compound  space group  theory  formation energy per atom [eV/atom]
trigonal Pr3MgIn2  #164  r2SCAN  -0.49
BiSb7Te12  C2/m  HSE06+D3  -0.14